Simulation summary

r²SCAN gives Sc2IrGa (space group P4/mmm) a R(450 nm) of 47 %, a R(550 nm) of 53 %, a R(633 nm) of 56 % and a R(650 nm) of 57 %.
r²SCAN predicts that NiCu2Ga8 (space group C2/m) has a R(450 nm) of 73 %, a R(550 nm) of 76 %, a R(633 nm) of 77 % and a R(650 nm) of 78 %.
r²SCAN gives Nb3SnH2 (space group Ama2) a R(450 nm) of 57 %, a R(550 nm) of 58 %, a R(633 nm) of 57 % and a R(650 nm) of 57 %.
r²SCAN+rVV10 predicts that TlCu3Te3 (space group R-3) has a R(450 nm) of 30 %, a R(550 nm) of 19 %, a R(633 nm) of 23 % and a R(650 nm) of 24 %.
r²SCAN predicts that Ta3MoZn8 (space group P3m1) has a R(450 nm) of 50 %, a R(550 nm) of 51 %, a R(633 nm) of 57 % and a R(650 nm) of 58 %.
r²SCAN predicts that Ba2GeSi2 (space group C2/m) has a R(450 nm) of 41 %, a R(550 nm) of 38 %, a R(633 nm) of 43 % and a R(650 nm) of 43 %.
r²SCAN gives SrCu4Ga6 (space group P-6m2) a R(450 nm) of 70 %, a R(550 nm) of 69 %, a R(633 nm) of 72 % and a R(650 nm) of 72 %.
r²SCAN gives Mg2IrSi2 (space group P4/mbm) a R(450 nm) of 44 %, a R(550 nm) of 42 %, a R(633 nm) of 41 % and a R(650 nm) of 41 %.
r²SCAN gives NbPt14Zn (space group P4/mmm) a R(450 nm) of 68 %, a R(550 nm) of 73 %, a R(633 nm) of 73 % and a R(650 nm) of 73 %.
r²SCAN predicts that NiCu4Zn4 (space group I4/mmm) has a R(450 nm) of 58 %, a R(550 nm) of 67 %, a R(633 nm) of 73 % and a R(650 nm) of 73 %.
r²SCAN gives Ba2PdSn6 (space group P-3m1) a R(450 nm) of 59 %, a R(550 nm) of 59 %, a R(633 nm) of 59 % and a R(650 nm) of 59 %.
r²SCAN predicts that In9Ga2Bi (space group P4/mmm) has a R(450 nm) of 87 %, a R(550 nm) of 87 %, a R(633 nm) of 86 % and a R(650 nm) of 86 %.
r²SCAN+rVV10 gives BaZnAs2 (space group Cmcm) a R(450 nm) of 39 %, a R(550 nm) of 35 %, a R(633 nm) of 30 % and a R(650 nm) of 30 %.
r²SCAN predicts that Zr6ZnSn (space group Pm-3) has a R(450 nm) of 60 %, a R(550 nm) of 62 %, a R(633 nm) of 65 % and a R(650 nm) of 65 %.
r²SCAN gives Ba3Zn2In2Ge4 (space group P-3m1) a R(450 nm) of 46 %, a R(550 nm) of 45 %, a R(633 nm) of 45 % and a R(650 nm) of 47 %.
r²SCAN predicts that Lu3Rh9Sn3Si2 (space group P-62m) has a R(450 nm) of 49 %, a R(550 nm) of 53 %, a R(633 nm) of 55 % and a R(650 nm) of 55 %.